Computed values

When an N atom (in a molecule with no bond to the surface; bonded to H, N and C; donating an H bond to O) of intact adsorbed benzotriazole on amorphous SiO2 with 4.1 Si-CH3 groups/nm² (θ = 0.69 nm⁻²) is calculated with r2SCAN ΔSCF on r2SCAN+rVV10 geometries (remark: not checked against measurements; one small patch, and a learned potential made the glass), the core-level N 1s binding-energy shift (relative to N bonded to H, C and N in gaseous benzotriazole) is -1.47 eV, the initial-state part of the N 1s shift (relative to N bonded to H, C and N in gaseous benzotriazole) is -0.50 eV and the final-state (screening) part of the N 1s shift (relative to N bonded to H, C and N in gaseous benzotriazole) is -0.97 eV.